Compound & Symmetry & Case & Method & net magnetization [μ_B/atom] \\
\hline
MgNbCo$_{2}$ (110) & P4/mmm & slab thickness = 4.3 Å & r2SCAN & 0.29 \\